monoclinic AgAs2O6 [C2/m] was studied in DFT (r2SCAN), where its calculated E_gap equals 0.6 eV. Within DFT (r2SCAN), monoclinic Al6C5 [C2/m] is found to have an E_f of -0.1 eV per atom. Within r2SCAN, for its lowest face, In2Zr8N9 [P-6m2] is found to have a surface energy of 0.28 J m-2 and a workfunction ϕ of 3.84 eV. Within DFT (r2SCAN), orthorhombic KCaLaF6 [Cmcm] is found to have a mass per unit volume of 3.91 g cm⁻³, an energy above the lowest-energy combination of other phases of 40 meV atom⁻¹ and a cohesive energy Ec of 5.41 eV per atom.